Simulation summary

According to r2SCAN, MgIn₂F₄ (C2/c, monoclinic) has a high-frequency dielectric constant ε∞ of 4.50, an ionic dielectric constant of 11.6, a real part of the refractive index of 2.12, an optical anisotropy Δn of 0.349, a below-gap reflectance of 0.129 and an electronic polarizability of 15.0 Å³ per formula unit.